{"compound": "Si2GeSn", "space_group": "Pmm2", "system": "neutral Si vacancy (next to 2 Ge and 2 Si), under +1.5% of biaxial strain in the (001) plane ({001} on the underlying tetragonal axes), 32-atom cell, from the pure elements", "method": "MACE-MPA-0 (machine-learned potential)", "formation enthalpy [eV]": 1.8}
{"compound": "gold copper silicide AuCuSi2", "space_group": "P2/m, no. 10", "system": "Au_Si⁰, 32-atom cell, from the pure elements", "method": "GGA-PBEsol", "formation enthalpy [eV]": 0.7}
{"compound": "ordered PtGe0.5Si0.5", "space_group": "P21/m, no. 11", "system": "N_i⁰, 32-atom cell, from the pure elements", "method": "r²SCAN", "formation enthalpy [eV]": 1.9}
{"compound": "MgTlO6I", "space_group": "P312, no. 149", "system": "He_i⁰, 27-atom cell, from the pure elements", "method": "r²SCAN", "formation enthalpy [eV]": 0.8}
{"compound": "zirconium titanium nitride ZrTi2N3", "space_group": "P-3m1, no. 164", "system": "V_Zr⁰, 48-atom cell, from the pure elements", "method": "r2SCAN+rVV10", "formation enthalpy [eV]": 2.7}
{"compound": "Cd5ZnSe3Te3", "space_group": "P3m1", "system": "neutral Te vacancy (site 1 of 3), 36-atom cell, from the pure elements", "method": "r²SCAN", "formation enthalpy [eV]": 2.5}
{"compound": "CuAl7 intermetallic", "space_group": "Fm-3m, no. 225", "system": "Cu_Al⁰ (next to 10 Al and 2 Cu), 64-atom cell, Al-rich", "method": "rev-vdW-DF2", "remark": "doubtful: it includes the strain energy of another functional's geometry", "formation enthalpy [eV]": -0.1}
{"compound": "Cd3ZnS2Te2", "space_group": "Pm, no. 6", "system": "V_Zn⁰, 32-atom cell, from the pure elements", "method": "optPBE-vdW", "remark": "doubtful: it includes the strain energy of another functional's geometry", "formation enthalpy [eV]": 2.4}
{"compound": "titanium tin platinum selenide TiSnPt2Se8", "space_group": "C2/m, no. 12", "system": "Sn_i⁰, 24-atom cell, from the pure elements", "method": "r2SCAN+rVV10", "formation enthalpy [eV]": 0.8}
{"compound": "HfSnTe4", "space_group": "Cmc21", "system": "neutral Xe interstitial, 36-atom cell, from the pure elements", "method": "optB88-vdW", "remark": "doubtful: it includes the strain energy of another functional's geometry", "formation enthalpy [eV]": 3.0}
{"compound": "Ti3TaAl4 intermetallic", "space_group": "C2/m, no. 12", "system": "Ti_Al⁰ (site 2 of 2), 32-atom cell, from the pure elements", "method": "MACE-MPA-0 (machine-learned potential)", "formation enthalpy [eV]": 0.8}
{"compound": "CuTiZrS4", "space_group": "Imma", "system": "neutral Cu vacancy, 28-atom cell, from the pure elements", "method": "r2SCAN+D3(BJ)-ATM", "formation enthalpy [eV]": 0.3}
{"compound": "Pb6SeTe5", "space_group": "Pmmm", "system": "neutral Te vacancy (site 3 of 3), 24-atom cell, from the pure elements", "method": "r²SCAN", "formation enthalpy [eV]": 2.3}
{"compound": "ZrNbAl4 intermetallic", "space_group": "F-43m, no. 216", "system": "V_Al⁰, 24-atom cell, from the pure elements", "method": "r2SCAN-L", "formation enthalpy [eV]": 0.9}
{"compound": "Sr3Pd4Sb4", "space_group": "Pmmm", "system": "neutral Sb-on-Pd antisite (site 2 of 3), 33-atom cell, from the pure elements", "method": "r2SCAN+SOC", "remark": "doubtful: it includes the strain energy of another functional's geometry", "formation enthalpy [eV]": 1.6}
{"compound": "Sr4GeTeI2", "space_group": "P2/m, no. 10", "system": "Te_Sr⁰ (next to 2 Ge, 3 I and 1 Te), 32-atom cell, from the pure elements", "method": "vdW-DF3-opt2", "remark": "doubtful: it includes the strain energy of another functional's geometry", "formation enthalpy [eV]": 0.6}
{"compound": "barium nickel tin oxide BaNi2Sn2O7", "space_group": "I4/mmm, no. 139", "system": "V_O⁰ (6-fold site), 24-atom cell, from the pure elements", "method": "HSE", "remark": "not the ground state; doubtful: it includes the strain energy of another functional's geometry", "formation enthalpy [eV]": 4.3}
{"compound": "Cd3Zn3S4Te2", "space_group": "P3m1, no. 156", "system": "V_S⁰ (site 2 of 4), 36-atom cell, from the pure elements", "method": "r2SCAN+rVV10", "formation enthalpy [eV]": 3.4}
{"compound": "TiNbCo5Al intermetallic", "space_group": "P4/mmm, no. 123", "system": "V_Ti⁰, 32-atom cell, from the pure elements", "method": "PET-OMat-S (machine-learned potential)", "formation enthalpy [eV]": 2.7}
{"compound": "BaAs2Te2Se6", "space_group": "P-1, no. 2", "system": "V_As⁰, 33-atom cell, from the pure elements", "method": "GGA-PBEsol", "remark": "doubtful", "formation enthalpy [eV]": 1.0}
{"compound": "Sn7Ge9", "space_group": "P3m1", "system": "neutral Sn vacancy (site 2 of 7), 48-atom cell, Ge-rich", "method": "GGA-PBEsol", "remark": "doubtful", "formation enthalpy [eV]": 2.2}
{"compound": "barium lanthanum titanium oxide Ba2LaTi2O7", "space_group": "I4/mmm, no. 139", "system": "V_Ti⁰, 24-atom cell, from the pure elements", "method": "HSE", "remark": "doubtful: it includes the strain energy of another functional's geometry", "formation enthalpy [eV]": 10.4}
{"compound": "U3Si2C2", "space_group": "I4/mmm, no. 139", "system": "H_i⁰, 35-atom cell, from the pure elements", "method": "SevenNet-0 (machine-learned potential)", "formation enthalpy [eV]": 0.3}
{"compound": "In2GaSe2S", "space_group": "P3m1, no. 156", "system": "In_Ga⁰ (site 1 of 2), 36-atom cell, from the pure elements", "method": "HSE06+D3(BJ)", "remark": "doubtful: it includes the strain energy of another functional's geometry", "formation enthalpy [eV]": 0.0}
{"compound": "calcium silver nitride Ca6Ag16N", "space_group": "Im-3m, no. 229", "system": "C_i⁰, 46-atom cell, from the pure elements", "method": "HSE", "remark": "doubtful: it includes the strain energy of another functional's geometry", "formation enthalpy [eV]": 1.3}
{"compound": "Ca3Sc3ZnS8", "space_group": "R-3m", "system": "neutral Zn-on-Sc antisite, 60-atom cell, from the pure elements", "method": "r²SCAN", "formation enthalpy [eV]": 3.3}
{"compound": "Ca2YAl9", "space_group": "R-3m", "system": "neutral Al vacancy (site 3 of 3), 48-atom cell, from the pure elements", "method": "r²SCAN", "remark": "doubtful", "formation enthalpy [eV]": 1.1}
{"compound": "NaSr2Ta3O9", "space_group": "P-3m1", "system": "neutral Ta vacancy (site 1 of 2), 30-atom cell, from the pure elements", "method": "SevenNet-0 (machine-learned potential)", "formation enthalpy [eV]": 4.1}
{"compound": "Sc6Sn2N", "space_group": "Fm-3m", "system": "neutral Sc interstitial, 36-atom cell, from the pure elements", "method": "HSE", "remark": "doubtful: it includes the strain energy of another functional's geometry", "formation enthalpy [eV]": 4.5}
{"compound": "Pt13Ag3 intermetallic", "space_group": "P-6m2, no. 187", "system": "V_Ag⁰ (site 1 of 2), 48-atom cell, Pt-rich", "method": "r2SCAN+rVV10+SOC", "remark": "doubtful: it includes the strain energy of another functional's geometry", "formation enthalpy [eV]": 1.5}
{"compound": "Sn6As2Se3S", "space_group": "P-1, no. 2", "system": "V_Se⁰ (site 2 of 2), 36-atom cell, from the pure elements", "method": "r²SCAN", "formation enthalpy [eV]": 1.0}
{"compound": "Ni7Cu2 intermetallic", "space_group": "P-62m, no. 189", "system": "Ni_Cu⁰, 27-atom cell, Cu-rich", "method": "r²SCAN", "formation enthalpy [eV]": -0.1}